Simulation summary

the gas-phase reaction CH2NH → CHNH + H was studied in ωB97M-V//PBE0-D3(BJ) (remark: not checked against measurements), where its ΔH_298K of reaction equals 399.8 kJ mol⁻¹. Interstitial H at the C core of the basal 90° Shockley partial in SiC (space group P63mc) (4H polytype, Burgers vector 1/3⟨1-100⟩, line along ⟨11-20⟩, glide plane (0001), core structure: glide set, with the double-period reconstruction, one defect per 12.3 Å of line) was studied in r2SCAN (remark: this method missed its lab check in Si), where its defect–dislocation interaction energy at E_F = E_g/2 above the VBM, attraction counted as positive, charge 0 at the core and +1 in bulk equals 2.12 eV, its defect–dislocation binding energy for q = +1, positive for attraction equals 1.32 eV, its defect–dislocation binding energy for q = 0, positive for attraction equals 2.70 eV and its defect–dislocation binding energy for q = -1, positive for attraction equals 1.82 eV. Within r2SCAN + SOC + Boltzmann transport with a constant relaxation time, ScGe (space group Cmcm, no. 63) (r2SCAN-relaxed structure, c < a < b) (remark: the same calculation in r2SCAN missed its lab check on Hall coefficients for a constant mean free path; so anisotropic that a polycrystal's value can lie far from the mean) is found to have a low-field ordinary Hall constant at 295 K for a field applied along the a direction (positive if hole-like) of -0.686 ×10⁻¹⁰ m³/C, an ordinary low-field Hall coefficient R_H for B ∥ b at 295 K (negative for electrons) of 4.72 ×10⁻¹⁰ m³/C, an ordinary weak-field Hall coefficient at 295 K with the field along the c axis (negative for electron-like carriers) of 9.75 ×10⁻¹⁰ m³/C and an orientationally averaged weak-field ordinary Hall coefficient at 295 K of 4.59 ×10⁻¹⁰ m³/C. the gas-phase dissociation Sn(nBu)Cl2 → SnCl2 + nBu was studied in r2SCAN-D4//ωB97X-D3(BJ) (remark: not checked against measurements), where its bond cleavage energy at 0 K equals 0.83 eV. an unsupported (101) nanosheet comprising 5 cationic layers of t-HfO2 (P42/nmc) (indexed with a = 3.6 Å, b = 3.6 Å, c = 5.2 Å, coverage of 4 H2O per 45 Å² on each surface) was studied in r2SCAN+rVV10 (remark: not checked against measurements; it may have no barrier to the lower form; some molecules are loosely bound and turn easily; sensitive to the arrangement of H; only metastable), where its mean bond distance from O to its 2 nearest-neighbor cations at the surface where the vacuum level is lower equals 2.03 Å, its ⟨q_Bader⟩ of O bound to 2 cations at the lower-E_vac surface equals -1.30 e, its mean bond distance from O to its 3 nearest-neighbor cations at the surface where the vacuum level is lower equals 2.11 Å, its ⟨q_Bader⟩ of O bound to 3 cations at the lower-E_vac surface equals -1.32 e, its mean bond distance from O to its 4 nearest-neighbor cations at the surface where the vacuum level is lower equals 2.18 Å and its ⟨q_Bader⟩ of O bound to 4 cations at the lower-E_vac surface equals -1.33 e. Si0.5Ge0.5(100)-2×1 with one H per dimer atom, post-replacement of 1.6 H/nm² with Cl (cell area 1.23 nm²) was studied in rev-vdW-DF2//r2SCAN+rVV10 (remark: one random arrangement of the alloy; r2SCAN+rVV10 missed its lab check on level shifts), where its ΔV_vac relative to the unmodified surface, referenced to the bulk-like potential in the slab interior equals 0.35 eV. Within rev-vdW-DF2, the splitting of adsorbed NH2N into adsorbed NHN and one hydrogen adatom on the nitrogen-terminated (10-11) plane of epsilon-phase TaN (remark: this method missed its lab check) is found to have a transition-state energy relative to the adsorbed reactant of 0.91 eV. Within PBE0-D3(BJ)//ωB97X-D3(BJ), the gas-phase dissociative ionization e⁻ + ReOCl → ReCl⁺ + O + 2 e⁻ (remark: not checked against measurements; includes a large, rough spin-orbit shift) is found to have a thermochemical reaction threshold ΔE(0 K) of 14.32 eV.